Simulation summary

EuNi2Bi2 (space group P4/nmm) by PBE+U -> length of lattice vector a 4.695 Å, c-axis lattice parameter 10.36 Å
RuMo2Si6 (space group P-3m1), P = 3 GPa by r2SCAN meta-GGA -> length of lattice vector a 3.635 Å, c-axis lattice parameter 11.84 Å, density ρ 5.657 g/cm^3, nearest-neighbor distance averaged over all atoms 2.446 Å, shortest bond length from Ru to its first coordination sphere 2.418 Å, maximum first-shell Ru–neighbour separation r_max 2.432 Å
GaY2As3 (space group Cmcm), at 6 GPa by DFT (PBE) -> length of lattice vector a 4.308 Å, b-axis lattice constant 25.19 Å, c-axis lattice parameter 5.666 Å, density ρ 5.101 g/cm^3, nearest-neighbor distance averaged over all atoms 2.584 Å, mean Y-site bond distance (CN = 5) 2.776 Å
NaMoO3 (space group R-3c) by DFT (PBEsol) -> length of lattice vector a 5.443 Å, c-axis lattice parameter 13.35 Å, density ρ 4.855 g/cm^3, nearest-neighbor distance averaged over all atoms 2.059 Å, shortest bond length from Mo to its first coordination sphere 1.931 Å, maximum first-shell Mo–neighbour separation r_max 1.931 Å